We ran r2SCAN+D3(BJ) on Si substituting for As (site 1 of 3) in In8N3As5 (space group Pmm2) (1 in 10) and found that its substitution energy is 1.67 eV.
When Li_Ag in Ag2Ca4GaZn (space group R-3m) (1/8 substitution) is calculated with HSE06, the substitution energy is 0.35 eV.
We ran SevenNet-0 (machine-learned potential) on Cd_Mn (4-fold site) in CuMn5S8 (space group I-4m2) (1/10 substitution) and found that its substitution energy is 0.20 eV.
We ran MS0 on S_Fe in FeLa2LiO6 (space group R-3) (1/4 substitution) (remark: not the ground state; doubtful: it includes the strain energy of another functional's geometry) and found that its substitution energy is 0.48 eV.
When Sn_Ga (site 2 of 2) in Al5Ga3P8 (space group Amm2) (1/6 substitution) is calculated with LDA (remark: doubtful: it includes the strain energy of another functional's geometry), the substitution energy is 1.69 eV.
We ran r2SCAN+D3(BJ) on Bi_Te in beryllium telluride (space group R-3m) (1/26 substitution) and found that its substitution energy is 2.21 eV.
We ran r²SCAN on Ge_Sb (site 1 of 3) in AlGa3In2Sb6 (space group P-4m2) (1/12 substitution) and found that its substitution energy is 0.92 eV.
We ran r²SCAN on Fe_Ru (site 1 of 2) in Ba4LaO12Ru3 (space group C2/m) (1/6 substitution) (remark: doubtful) and found that its substitution energy is -1.14 eV.
We ran GGA-PBEsol on Nb_Ti in InPd6Ti (space group P4/mmm) (1/4 substitution) and found that its substitution energy is 0.55 eV.
When Fe substituting for Ni in NiAgCu2Al6 (space group P3m1) (1 in 4) is calculated with GGA-PBEsol, the substitution energy is 0.04 eV.
When Hf_Sn (site 2 of 2) in tin disulfide (space group R-3m) (1/12 substitution) is calculated with LDA (remark: doubtful: it includes the strain energy of another functional's geometry), the substitution energy is -3.04 eV.
We ran HSE06 on Bi_Sc (4-fold site) in Co2Sc5Te (space group Fmmm) (1/20 substitution) and found that its substitution energy is -0.61 eV.
We ran GGA-PBEsol on Mg_In in Cu3In (space group P6_3/mmc) (1/6 substitution) and found that its substitution energy is -0.13 eV.
We ran r²SCAN on Pt_Pd (site 2 of 3) in Pd5Sc4Y (space group P4/mmm) (1/20 substitution) and found that its substitution energy is -0.88 eV.
We ran PET-MAD-S 1.6 (machine-learned potential) on Si substituting for B in BaScB2O6 (space group R-3) (1 in 8) and found that its substitution energy is -1.70 eV.
We ran SCAN+rVV10 on Au_Rh in AlRhY4 (space group F-43m) (1/4 substitution) (remark: doubtful: it includes the strain energy of another functional's geometry) and found that its substitution energy is -0.09 eV.
We ran r²SCAN on Sb substituting for Cd in CdB2GeO6 (space group R-3) (1 in 4) (remark: doubtful) and found that its substitution energy is 4.15 eV.
We ran MACE-MPA-0 (machine-learned potential) on Bi_Re (site 1 of 2) in MoReS2Te2 (space group P3m1) (1/6 substitution) (remark: doubtful: it includes the strain energy of another functional's geometry) and found that its substitution energy is 1.83 eV.
We ran r²SCAN on Si_Ge (site 3 of 3) in AlGe4Pt3Y2 (space group P-4m2) (1/16 substitution) and found that its substitution energy is -0.43 eV.
We ran HSE06 on O_N (site 1 of 3) in CN3Nb3W (space group P3m1) (1/12 substitution) and found that its substitution energy is -1.38 eV.
When Sb_P (site 2 of 2) in AsMg2P3Si2 (space group C2) (1/12 substitution) is calculated with r²SCAN, the substitution energy is 1.15 eV.
When Sr substituting for Y in YRhH6 (space group R-3m) (1 in 8) is calculated with r2SCAN+D3(BJ), the substitution energy is 1.89 eV.
We ran GGA-PBEsol on La_Ba (next to 4 Al and 8 Ga) in AlBa2Ga3 (space group Fmmm) (1/8 substitution) and found that its substitution energy is -0.32 eV.
When In_Ge (site 12 of 12) in Ge12Si3Sn (space group Pm) (1/24 substitution) is calculated with LDA (remark: doubtful: it includes the strain energy of another functional's geometry), the substitution energy is 0.88 eV.
When Pb_Sb (site 2 of 2) in AuSb4Te7 (space group P-3m1) (1/12 substitution) is calculated with r2SCAN+rVV10, the substitution energy is -0.51 eV.
We ran r2SCAN+SOC on Sn_Tl in KSe3Tl (space group Cmc2_1) (1/8 substitution) (remark: doubtful: it includes the strain energy of another functional's geometry) and found that its substitution energy is 0.69 eV.
We ran MS1 on Zn substituting for Ga (site 3 of 4) in In3Ga4PAs6 (space group Cm) (1 in 12) (remark: doubtful: it includes the strain energy of another functional's geometry) and found that its substitution energy is 0.76 eV.
We ran r2SCAN+rVV10 on Sn_In in As2In4PSb (space group I-42m) (1/16 substitution) (remark: doubtful: it includes the strain energy of another functional's geometry) and found that its substitution energy is 1.08 eV.
When Cd_Si in ditantalum silicide (space group I4/mcm) (1/8 substitution) is calculated with r²SCAN, the substitution energy is 3.71 eV.
We ran HSE06 on Y_Sc in MgNOSc (space group P4/mmm) (1/8 substitution) and found that its substitution energy is 1.08 eV.
We ran MACE-MPA-0 (machine-learned potential) on Br_Cl in matlockite-type calcium hydride chloride (1/16 substitution) and found that its substitution energy is 0.52 eV.
We ran r2SCAN+SOC on Ti_Nb in CuIn2Nb (space group P4/mmm) (1/8 substitution) and found that its substitution energy is -0.54 eV.